Computed values

Pt5Ru (#123) by r²SCAN => interband imaginary permittivity ε″ at 0.5 eV 269, interband imaginary permittivity ε″ at 0.75 eV 129, interband imaginary permittivity ε″ at 1 eV 63, interband imaginary permittivity ε″ at 1.25 eV 41, interband imaginary permittivity ε″ at 1.5 eV 31, interband imaginary permittivity ε″ at 2 eV 24
Ga2In2Mg5 (#64) by r²SCAN => interband imaginary permittivity ε″ at 0.5 eV 162, interband imaginary permittivity ε″ at 0.75 eV 98, interband imaginary permittivity ε″ at 1 eV 56, interband imaginary permittivity ε″ at 1.25 eV 45, interband imaginary permittivity ε″ at 1.5 eV 37, interband imaginary permittivity ε″ at 2 eV 21
L21 GaCrCo2 by r²SCAN => interband imaginary permittivity ε″ at 3 eV 34, interband imaginary permittivity ε″ at 5 eV 6.1
ZrPtSi (Pnma) by r²SCAN => interband imaginary permittivity ε″ at 3 eV 15, interband imaginary permittivity ε″ at 5 eV 9.8
LiYbAs (Pnma) by r²SCAN => interband imaginary permittivity ε″ at 0.5 eV 13, interband imaginary permittivity ε″ at 0.75 eV 12, interband imaginary permittivity ε″ at 1 eV 8.1, interband imaginary permittivity ε″ at 1.25 eV 7.0, interband imaginary permittivity ε″ at 1.5 eV 3.5, interband imaginary permittivity ε″ at 2 eV 3.3
Fe4MoTa (#216) by r²SCAN => interband imaginary permittivity ε″ at 3 eV 17, interband imaginary permittivity ε″ at 5 eV 13
Pd12HfMg3 (#123) by r²SCAN => interband imaginary permittivity ε″ at 0.5 eV 94, interband imaginary permittivity ε″ at 0.75 eV 46, interband imaginary permittivity ε″ at 1 eV 22, interband imaginary permittivity ε″ at 1.25 eV 16, interband imaginary permittivity ε″ at 1.5 eV 16, interband imaginary permittivity ε″ at 2 eV 24
Mg3Rh2Ag (P4/mmm) by r²SCAN => interband imaginary permittivity ε″ at 0.5 eV 44, interband imaginary permittivity ε″ at 0.75 eV 44, interband imaginary permittivity ε″ at 1 eV 46, interband imaginary permittivity ε″ at 1.25 eV 31, interband imaginary permittivity ε″ at 1.5 eV 23, interband imaginary permittivity ε″ at 2 eV 13
GaZn2 (#63) by r²SCAN => interband imaginary permittivity ε″ at 3 eV 8.2, interband imaginary permittivity ε″ at 5 eV 1.3
AgCu5Pd6 (#65) by r²SCAN => interband imaginary permittivity ε″ at 3 eV 10, interband imaginary permittivity ε″ at 5 eV 5.7
IrFe5 (#65) by r²SCAN => interband imaginary permittivity ε″ at 0.5 eV 91, interband imaginary permittivity ε″ at 0.75 eV 60, interband imaginary permittivity ε″ at 1 eV 37, interband imaginary permittivity ε″ at 1.25 eV 30, interband imaginary permittivity ε″ at 1.5 eV 28, interband imaginary permittivity ε″ at 2 eV 22
Sn3Pt4ZrSr2 (#115) by r²SCAN => interband imaginary permittivity ε″ at 3 eV 12, interband imaginary permittivity ε″ at 5 eV 6.4
BiSnAu2 (#6) by r²SCAN => interband imaginary permittivity ε″ at 3 eV 11, interband imaginary permittivity ε″ at 5 eV 4.8
InAu2Yb (#225) by r²SCAN => interband imaginary permittivity ε″ at 0.5 eV 162, interband imaginary permittivity ε″ at 0.75 eV 97, interband imaginary permittivity ε″ at 1 eV 61, interband imaginary permittivity ε″ at 1.25 eV 41, interband imaginary permittivity ε″ at 1.5 eV 21, interband imaginary permittivity ε″ at 2 eV 9.0
Ge2SbS3 (P21/m) by r2SCAN+rVV10 => interband imaginary permittivity ε″ at 0.5 eV 6.9, interband imaginary permittivity ε″ at 0.75 eV 4.7, interband imaginary permittivity ε″ at 1 eV 12, interband imaginary permittivity ε″ at 1.25 eV 7.9, interband imaginary permittivity ε″ at 1.5 eV 4.7, interband imaginary permittivity ε″ at 2 eV 5.2
CoTbC2 (#38) by r²SCAN => interband imaginary permittivity ε″ at 3 eV 11, interband imaginary permittivity ε″ at 5 eV 6.4